{"formula": "aqueous etch step in which HF and H₃O⁺ together break the Si-O bond of the Ti-silicate cluster Si(OH)₃-OTi(OH)₃", "case": "reactants plus 3 explicit H2O, preformed etchant complex conc. 1 M, associative mechanism", "xc": "ωB97M-V/C-PCM//B3LYP-D4", "remark": "this method missed its lab check; the change with temperature is unreliable; the metal has fewer neighbors than in many solids, so may react far more easily than its film; the metal may hold too few waters; forms with a further bridge, which can be much lower, were left out", "log10 of the Eyring rate per bond in s⁻¹ (80 °C, 1 mol/L of preassociated etchant)": 3.4}
{"formula": "the reaction NH3* → NH2* + H* on Rh(111) precovered with 1.3 (Cp) per nm²", "case": "1.57 nm² cell", "xc": "r2SCAN+rVV10//rev-vdW-DF2", "remark": "the same calculation in rev-vdW-DF2 missed its lab check on clean surfaces' barriers; the slab's lower magnetic state isn't used; the clean surface's cell may differ in width", "energy of the transition state less that on the clean surface, both relative to the gas [eV]": 0.16}
{"formula": "gaseous IrBr2", "case": "name: iridium dibromide", "xc": "B2GP-PLYP-D3(BJ)//ωB97X-D3(BJ)", "remark": "not checked against measurements", "vertical ionization energy [eV]": 9.51, "vertical electron affinity [eV]": 3.05, "adiabatic electron affinity [eV]": 3.16, "anion vertical detachment energy [eV]": 3.29}
{"formula": "tetragonal (P42/nmc) HfO2 with Sn on 6.25% of the cation sites and uncompensated vacancies on 3.12% of the O sites", "case": "stress-free, one quasi-random Hf30Sn2O62 cell", "xc": "r2SCAN+rVV10", "volume per cation site [Å³]": 33.22}
{"formula": "romarchite (SnO)", "case": "H interstitial defect neighboring a H interstitial defect, q = +2", "xc": "r2SCAN", "remark": "such values missed their lab check, which had only other elements", "initial-state Sn 3d binding-energy shift from the perfect crystal (one atom 4.5 Å from the defect's centre, the lower in value of 2 sorts there) [eV]": 0.40, "initial-state Sn 3d binding-energy shift from the perfect crystal (one atom 4.5 Å from the defect's centre, the higher in value of 2 sorts there) [eV]": 0.56, "initial-state Sn 3d binding-energy shift from the perfect crystal (one atom 4.7 Å from the defect's centre) [eV]": 0.47}
{"formula": "bare Pnma-NiSi(010) (shortest cell edge along b)", "case": "O atom (bonded to Mo, and to Si of the surface; one of 2 alike) of intact adsorbed MoO2Cl2, 0.89 nm⁻² coverage", "xc": "r2SCAN ΔSCF on r2SCAN+rVV10 geometries", "remark": "not checked against measurements; the thin slab distorts; the surface is metastable, as it has a lower form", "core-level O 1s binding-energy shift (relative to O bonded to Mo in gaseous MoO2Cl2, after adding the adsorbate-free surface's work function) [eV]": -3.66, "initial-state part of the O 1s shift (relative to O bonded to Mo in gaseous MoO2Cl2, after adding the adsorbate-free surface's work function) [eV]": -1.16, "final-state (screening) part of the O 1s shift (relative to O bonded to Mo in gaseous MoO2Cl2, after adding the adsorbate-free surface's work function) [eV]": -2.50}
{"formula": "otherwise clean Si(001)-2×1 with rebonded SB steps", "case": "reaction H* + H* → H2(g) (recombinative desorption) at the two atoms of the upper terrace's last dimer (Si-H and Si-H), 4.73 nm² cell", "xc": "r2SCAN+rVV10", "remark": "not checked against measurements; the steps were kept buckled, though a level form with spins is lower in some methods", "reaction energy (to the adsorbed products, before desorption) [eV]": 1.94}
{"formula": "2H-WS2", "sg": "P63/mmc", "case": "Cu on W's site", "xc": "HSE06", "remark": "less sure for a partly filled d or f shell; this method missed its lab check", "transition level above valence band (0/-1) [eV]": 0.59, "transition level below conduction band (0/-1) [eV]": 1.00}
{"formula": "first intermediate in the aqueous cleavage of the Y-O bond of Y(OH)2(H2O)-OSi(OH)3 (a cluster model of a silicate of Y) by H2O2 (keeping its O-O bond)", "case": "3 further explicit waters, etchant at 1 mol/L, a path on which the metal first binds the new group; at this point: with the bond whole and a new group other than water on the metal", "xc": "ωB97M-V/SMD//B3LYP-D4", "Y-O Wiberg bond order (bond to the leaving group)": 0.54, "intrinsic atomic orbital charge on the central Y [e]": 1.46, "intrinsic atomic orbital charge on the leaving O [e]": -1.01}
{"formula": "Cu(100) (clean surface)", "case": "HfCl4 adsorbed, slab cell with a surface area of 1.01 nm²", "xc": "rev-vdW-DF2//r2SCAN+rVV10", "remark": "this method missed its lab check on desorption", "molecular adsorption energy (negative if bound) [eV]": -1.09}
{"formula": "amorphous indium-gallium oxide (1:1 In:Ga)", "case": "O atom (neighbours Ga at 1.88 Å (which has 4 O), In at 2.12 Å (6 O), In at 2.25 Å (6 O); 1.91 Å from the defect) at an O vacancy (charge +1; the missing O was bonded to 1 In and 2 Ga; nearest metals Ga at 1.7 Å, Ga at 2.0 Å, In at 2.3 Å, In at 3.5 Å and In at 3.5 Å)", "xc": "r2SCAN", "remark": "not checked against measurements; a learned potential made the glass; this form is never the stable one in HSE06", "isotropic ¹⁷O hyperfine coupling [MHz]": -64.9, "principal ¹⁷O hyperfine value (smallest in size) [MHz]": -49.7, "principal ¹⁷O hyperfine value (middle in size) [MHz]": -50.1, "principal ¹⁷O hyperfine value (largest in size) [MHz]": -94.9}
{"formula": "cubic Al₃Sc", "sg": "Pm3̄m, cubic", "case": "Ga at the Sc position, element-rich limits at μi = μi(pure element) or where a vacancy formation energy reaches zero, other compounds neglected", "xc": "r2SCAN", "remark": "not checked against measurements", "solution energy (Al-rich, Ga from bulk Ga) [eV]": 1.00, "solution energy (Sc-rich, Ga from bulk Ga) [eV]": 2.97}
{"formula": "In_W in free-standing monolayer 2H-WSe₂", "xc": "rev-vdW-DF2", "remark": "such values missed their lab check", "transition level above valence band (+1/0) [eV]": -0.07, "transition level below conduction band (+1/0) [eV]": 1.67, "transition level relative to the vacuum level (+1/0) [eV]": -5.38, "transition level above valence band (0/-1) [eV]": 0.91, "transition level below conduction band (0/-1) [eV]": 0.69, "transition level relative to the vacuum level (0/-1) [eV]": -4.41}
{"formula": "splitting of chemisorbed TaCl₃ into adsorbed TaCl₂ and a chlorine adatom on Si-terminated TaSi₂(101̄2)", "xc": "harmonic transition-state theory on RPBE//rev-vdW-DF2", "remark": "may be bound too weakly, as this method favours another spin; the saddle is mainly another motion than the bond's breaking", "log10 of the backward rate constant in s⁻¹ (300 °C, per site at unit coverages)": 8.4, "log10 of the reaction probability per collision from the gas (300 °C)": 0.0}
{"formula": "β-Si₃N₄", "sg": "P6₃/m, hexagonal", "case": "Ge at the N position, 3-coordinate N site, mean N–Si bond length 1.74 Å, spin-only moments 0 μB (charge +3) and 1 μB (charge +2), charge +2 in a higher-lying local minimum", "xc": "HSE06 + one-dimensional multiphonon theory", "remark": "it has rearranged away from the named sites; one charge is never the lowest (negative U); the repulsion is overstated; such values missed their lab check badly, and real capture can be far faster", "direct multiphonon capture cross-section at 300 K (hole capture at charge +2) [cm²]": 5.1e-22, "direct multiphonon capture cross-section at 150 K (hole capture at charge +2) [cm²]": 5.7e-24, "direct multiphonon capture cross-section at 450 K (hole capture at charge +2) [cm²]": 3.9e-21, "direct multiphonon capture coefficient at 300 K (hole capture at charge +2) [cm³/s]": 5.9e-15, "activation energy of the capture cross-section near 300 K (hole capture at charge +2) [eV]": 0.14}
{"formula": "a Si dangling bond (backed by three Si) near the interface of SiO2 on Si0.75Ge0.25(001) strained to Si", "case": "0.8 Å into the Si0.75Ge0.25 from interface 2, total charge 0, reaction: Si-H → H in one of that atom's back bonds", "xc": "r2SCAN", "remark": "one path at one site in one model; the same calculation in HSE06 missed its lab check", "forward barrier [eV]": 1.68, "reverse barrier [eV]": 0.27, "reaction energy (final less initial state) [eV]": 1.41}